Computed values

We ran HSE06-D3//r²SCAN+rVV10 on Si₂H₆ on Si(100)(2×1) with a single OH and a single H on each dimer, the OH groups aligned on one side of the row (molecularly adsorbed at 0.85 per nm²) (remark: not checked against measurements; at best metastable, as a reacted form is lower in r2SCAN+rVV10) and found that its adsorption energy (negative if bound) is -0.52 eV.
We ran RPA+rSE@PBEsol//r²SCAN+rVV10 on InMe3 adsorbed on amorphous SiO2 with 4.1 OH per nm² (molecularly adsorbed at 0.69 per nm²) (remark: not checked against measurements; one small patch, and a learned potential made the glass; the surface is metastable, as it has a lower form) and found that its adsorption energy (negative if bound) is -0.76 eV.
We ran rev-vdW-DF2 on Zn(C2H5)(acac) adsorbed on Ru(0001) (acac: acetylacetonate) (remark: this method missed its lab check) and found that its adsorption energy (negative if bound) is -2.59 eV and its formation energy (against Zn(s), CH4(g), H2O(g) and H2(g)) is 4.38 eV.
When O₃ adsorbed on hydroxylated monoclinic HfO₂(1̄11), with 2.3 terminal OH, 2.3 bridging OH and 2.3 H₂O per nm² (molecularly adsorbed at 0.76 per nm²) is calculated with ωB97M-V//r²SCAN+rVV10 (remark: not checked against measurements), the adsorption energy (negative if bound) is -0.42 eV.
When O₂ adsorbed on the amorphous Al₂O₃ surface carrying 7.2 OH per square nanometre (molecularly adsorbed at 0.90 per nm²) is calculated with r²SCAN+rVV10 (remark: not checked against measurements; one small patch, and a learned potential made the glass; the surface is metastable, as it has a lower form), the adsorption energy (negative if bound) is -0.22 eV.
We ran ωB97M-V//r²SCAN+rVV10 on RuCp2 adsorbed on bare GaAs(110) (molecularly adsorbed at 0.74 per nm²) (remark: the same calculation in r2SCAN+rVV10 missed its lab check) and found that its adsorption energy (negative if bound) is -0.75 eV.
We ran r²SCAN+rVV10 on aniline adsorbed on bare bixbyite In2O3(111) (molecularly adsorbed at 0.56 per nm²) and found that its adsorption energy (negative if bound) is -1.79 eV.
When NEt3 adsorbed on hydroxylated monoclinic ZrO2(-111), with 4.5 bridging OH per nm² (coverage 0.75 per nm², intact) is calculated with HSE06-D3//r²SCAN+rVV10 (remark: not checked against measurements), the adsorption energy (negative if bound) is -1.04 eV.
When the chlorine adatom on GaN(101̄0) functionalized with one OH group at each top-layer gallium and one hydrogen atom at each top-layer nitrogen (coverage of 1.01 × 10¹⁴ cm⁻²) is calculated with ωB97M-V//r²SCAN+rVV10 (remark: not checked against measurements), the adsorption energy (negative if bound) is -0.62 eV and the adsorption energy (against half a free Cl2 molecule) is 0.64 eV.
When CH₃CHO* on Co/Si-terminated CoSi₂(110) is calculated with optB88-vdW//rev-vdW-DF2 (remark: the same calculation in rev-vdW-DF2 missed its lab check), the adsorption energy (negative if bound) is -1.84 eV and the formation energy (against CH4(g), H2O(g) and H2(g)) is 0.65 eV.
We ran rev-vdW-DF2//r²SCAN+rVV10 on HCl on the (0001) face of β-Si₃N₄ with surface densities of 6.0 nm⁻² Cl and 6.0 nm⁻² NH (molecularly adsorbed at 0.67 per nm²) (remark: not checked against measurements) and found that its adsorption energy (negative if bound) is -0.15 eV.
When iPrOH adsorbed on a free monolayer of MoS2, with one top S in 16 missing (molecularly adsorbed at 0.72 per nm²) is calculated with ωB97M-V//r²SCAN+rVV10 (remark: not checked against measurements), the adsorption energy (negative if bound) is -0.47 eV.